α-cristobalite SiO2(101) surface with 4.9 single silanol groups per nm², band of the Si-O stretch of OH bonded to Si (mixed with the bend of OH bonded to Si; motion of the slab's own bonds; the higher in wavenumber of 2 such; 2 modes per cell) at the reacting site after the step O-H* + Hf(MeCp)2Me(OMe) → O-Hf(MeCp)2Me* + MeOH, in-plane cell area of 1.6 nm²; PBEsol (remark: the product may have lower forms); average length of the bonds undergoing the stretching vibration 1.632 angstrom
initially bare tetragonal SrTiO3(001), SrO-ended, after replacing 9.9 O per nm² by S, 1.21 nm² cell; r²SCAN+rVV10 (remark: the slab may be too thin; this coverage is unstable against its neighbours, or a lower structure was missed); initial-state mean Bader charge of the surface titanium atoms that go on to bond 1 added S 2.32 e; q_Ti from Bader analysis, averaged over surface Ti with 1 bonded added S, after modification 2.25 e; average backbond length to O before the modification for surface Ti bound to 1 of the added S (intact backbonds only) 1.950 angstrom; dbb(Ti–O), mean over intact back bonds, after modification, surface Ti bonded to 1 added S 1.959 angstrom
a Si vacancy near the interface of SiO2 on the polar faces of 4H-SiC (model 3), 3.2 Å into the 4H-SiC from interface 1, the Si face, (0001), of 4H-SiC against SiO2, at a site bonded to 4 C; HSE06 (remark: one site in one model; one charge is only metastable; this method missed its lab check); vertical transition level for charge -3 to -4 above the VBM of 4H-SiC 3.69 eV; relaxation energy after the vertical transition from charge -3 to -4 0.39 eV; vertical transition level for charge -4 to -3 above the VBM of 4H-SiC 2.94 eV; relaxation energy after the vertical transition from charge -4 to -3 0.36 eV; mass-weighted atomic displacement on charge capture or emission, ΔQ (-3/-4) 0.9 amu^½ Å
amorphous indium zinc oxide with an atomic In:Zn ratio of 1:5, O atom (bonded to 1 In and 3 Zn; 3.74 Å from the defect) at interstitial H (charge +1; as a hydroxyl; nearest metals Zn at 2.4 Å, Zn at 2.4 Å, Zn at 2.5 Å, In at 2.7 Å and Zn at 2.7 Å); HSE06 on r²SCAN geometries (remark: such values missed their lab check; a learned potential made the glass); ¹⁷O quadrupolar coupling constant C_Q -2.57 MHz
aqueous oxidation of the Si-P bond of Si(OH)3-PH2 (a cluster model of phosphorus-doped silicon) by H2O2, 3 extra explicit H2O, [etchant] = 1 M, multistep oxidation pathway; PBE0-D3(BJ)/SMD//B3LYP-D4 (remark: this method missed its lab check; the change with temperature is unreliable; a lower path may exist); log10 k (Eyring, per bond, k in s⁻¹, 80 °C, 1 M etchant) -2.9
Mn_2/C54-TiSi2(001) (bare), most favorable adsorption geometry found, cluster unreacted with the surface; RPBE (remark: the same calculation in r2SCAN+rVV10 missed its lab check; rests on an intact structure that is metastable against reacting with the surface; the thin slab distorts; the surface is metastable, as it has a lower form); average adatom–adatom binding energy per atom of the cluster, isolated-adatom reference (positive = attractive) 0.38 eV; dissociation energy for loss of one atom as an isolated adatom 0.76 eV; Eb/n relative to isolated gas-phase atoms (positive = bound) 2.54 eV
single Ne atom on free-standing 1H-MoS2 (monolayer), two S vacancies, one per face, at the shortest possible distance; RPBE-D3(0) on r²SCAN+rVV10 geometries (remark: r2SCAN+rVV10 missed its lab check on the few such cases measured; bonds of the sheet break open; partly strain, at r2SCAN+rVV10's lattice constant); ΔETS for permeation (vs. free gas) 6.87 eV
monoclinic (P21/c) HfO2 with Y on 6.25% of the cation sites and compensating vacancies on 1.56% of the O sites, clamped to the polar phase's (001) plane at +1% biaxial strain, in its own lowest orientation, one quasi-random Hf30Y2O63 cell; PBEsol (remark: not checked against measurements); calculated bandgap energy (counting any defect levels) 3.62 eV
bare Pd(111), reaction SiH2Cl2 → SiH2Cl* + Cl* (dissociative adsorption), 1.05 nm² cell; RPBE//r²SCAN+rVV10 (remark: not checked against measurements; its electronic state is in doubt; other bonds change too); energy of the product relative to the separated reactants -0.59 eV
a-In–Ga–Zn–O with cation ratio In:Ga:Zn = 10:1:1, O atom (neighbours In at 2.05 Å (which has 4 O), Zn at 2.08 Å (5 O), In at 2.20 Å (6 O), In at 2.26 Å (6 O); 1.77 Å from the defect) at an O vacancy (charge +2; the missing O was bonded to 4 In; nearest metals In at 2.0 Å, In at 2.2 Å, In at 2.3 Å, In at 2.3 Å and Ga at 3.4 Å), smeared by 1 eV, energy axis anchored to the peak position measured for ZnO; r²SCAN with a full core hole (remark: such values missed their lab check; a learned potential made the glass); photon energy at which the O K-edge absorption cross section first reaches 0.25 Mb 531.35 eV; centre of gravity of the oxygen K-edge X-ray absorption spectrum over 528–548 eV 538.26 eV; location of the 1st of 4 maxima in the O K-edge absorption cross-section 533.8 eV; energy of the 2nd of 4 peaks in the O K-edge XANES 537.7 eV; energy of the 3rd of 4 peaks in the O K-edge XAS spectrum 544.0 eV; O K-edge XAS peak position (4th of 4 peaks) 547.3 eV
β-Si3N4, Si-Mg pair (SiN–MgSi), nitrogen site having 3 silicon neighbours, mean distance 1.74 Å, excess of spin-up over spin-down worth 1 μB at charge -2 and 0 μB at charge -3; r2SCAN (remark: the pair isn't bound at some charges; such values missed their lab check); Franck–Condon energy EFC in final charge state -2, from the ground-state geometry of initial charge state -3 1.10 eV; Huang–Rhys factor on the q = -2 potential energy surface, starting from the q = -3 structure 27; ħω_eff, charge state q = -2, along the -2/-3 configuration coordinate 36 meV; Franck–Condon energy EFC in final charge state -3, from the ground-state geometry of initial charge state -2 1.09 eV; Huang–Rhys factor on the q = -3 potential energy surface, starting from the q = -2 structure 23; ħω_eff, charge state q = -3, along the -2/-3 configuration coordinate 42 meV
gaseous MoCp(OMe), name: (cyclopentadienyl)(methoxo)molybdenum; CCSD(T)//ωB97X-D3(BJ) (remark: not checked against measurements); VIE 6.17 eV; IE_ad 5.97 eV; VEA 0.50 eV; adiabatic electron affinity 0.57 eV; vertical photodetachment energy of the anion 0.55 eV